KHg2Tl2 in I4/mmm by isotropic Eliashberg theory in PBEsol => superconducting temperature by isotropic Eliashberg theory 3.6 K
Zr6PbBi in Pm-3 by isotropic Eliashberg theory in PBEsol => superconducting temperature by isotropic Eliashberg theory 10.6 K